Computed values

At the harmonic transition-state theory on RPBE//rev-vdW-DF2 level, the reaction SiCl3I* → SiCl2I* + Cl* on Si-terminated PtSi(011) (axes b < a < c) (remark: further bonds break past the saddle) shows a lg(k_rev/s⁻¹) at 300 °C, site-normalised, unit coverages of -4.9 and a log10 of the reaction probability per incident gas molecule at 300 °C of -11.8. According to ωB97M-V//ωB97X-D3(BJ), the gas-phase dissociation Nb(NtBu)(OH)3⁻ → Nb(OH)3 + NtBu⁻ (remark: not checked against measurements; far from the other functionals; a ground state's spin is unsure) has a reaction energy for dissociation at 0 K of 5.24 eV. At the r2SCAN on r2SCAN+rVV10 geometries level, reacted XeF2 (split into FHOXe (with OH from the slab, with no bond to the surface) and F (on Si)) on α-cristobalite SiO2(101) surface with 4.9 single silanol groups per nm² (adsorbate coverage of 0.61 per nm²) (remark: other products may be lower) shows a vacuum-level shift upon adsorption (vs. the adsorbate-free surface) of 0.34 eV. According to HSE06 on r2SCAN geometries, an O atom (neighbours In at 2.11 Å (which has 6 O), In at 2.16 Å (6 O), In at 2.30 Å (5 O), In at 2.64 Å (6 O); 2.58 Å from the defect) at interstitial H (charge -1; as H on metal; nearest metals In at 1.8 Å, In at 2.2 Å, In at 2.5 Å, In at 3.0 Å and In at 3.1 Å) in amorphous In-Ga oxide (In:Ga = 3:1) (remark: such values missed their lab check; a learned potential made the glass; usually not the lowest form at this charge) has a C_Q(¹⁷O) of -2.58 MHz and an EFG tensor asymmetry of 0.58. At the B3LYP-D4/C-PCM level, the first intermediate in the aqueous cleavage of the Ge-O bond of GeF3-OSiH3 (a cluster model of SiGe's oxide) by H2O2 (keeping its O-O bond) (3 further explicit waters, etchant at 1 mol/L, associative path; at this point: adduct) shows a distance between the central Ge and the leaving O of 1.789 Å. At the RPBE + dilute-defect thermodynamics level, a native Re interstitial (Re_i) in Re2Al [I4/mmm] (remark: not checked against measurements; a host atom left its site as it relaxed; may not be converged with the cell's size) shows a low-T effective defect formation energy, E_f^eff, for the on-stoichiometry crystal of 7.56 eV. At the optB88-vdW//r2SCAN+rVV10 level, MoO2Cl2 adsorbed on a full inhibitor layer of butanethiol (bound by BuSH + OH* → C4H9S* + H2O; 3.3 per nm²) on amorphous HfO2 film surface with an areal OH density of 6.7/nm² (1.19 nm² supercell) (remark: not checked against measurements; includes a rearrangement of the surface; one patch of a glass that a learned potential made) shows an E_ads of the molecule (negative = bound) of -1.24 eV. According to DFT-PBEsol, Cr migration along the Σ5 (310)[001] symmetric tilt grain boundary in fcc Au (remark: the same calculation in r2SCAN missed its lab check; may depend on the cell's width; metastable, as the host can rebuild around the defect) has a Cr interstitial/interstitialcy migration energy, [001] direction of 0.37 eV and a Cr interstitial/interstitialcy migration energy, [1-30] direction of 0.58 eV.